Computed values

compound	system	theory	remark	result
wurtzite GaN	defect pair of a phosphorus-on-nitrogen substitution and a lithium-on-gallium substitution (P_N–Li_Ga), charge -1, spin 1/2, about C3v symmetry, nucleus: N with 4 Ga at 1.95 to 1.96 Å, 3.4 Å from the atom with the most spin, mean of 3 alike	r2SCAN on HSE06 geometries	-	e²Qq/h (¹⁴N) 0.26 MHz; site spin magnetisation (Voronoi-cell integration) 0.034 electrons
zinc-blende BN	defect pair of interstitial hydrogen and interstitial hydrogen (H_i–H_i), charge +1, spin 1/2, about C3v symmetry, nucleus: N with 4 B at 1.51 to 1.57 Å, 3.07 Å from the atom with the most spin, mean of 3 alike	PBEsol on HSE06 geometries	this charge is never the stable one; the sign means little, as η is near 1	e²Qq/h (¹⁴N) 0.10 MHz
2H-AlN	defect pair of a zinc-on-aluminum substitution and a germanium-on-aluminum substitution (Zn_Al–Ge_Al), charge +1, spin 1/2, about C1 symmetry, nucleus: N with 3 Al at 1.90 Å and 1 Zn at 2.22 Å, with the most spin	r2SCAN on HSE06 geometries	-	e²Qq/h (¹⁴N) 4.66 MHz; site spin magnetisation (Voronoi-cell integration) 0.524 electrons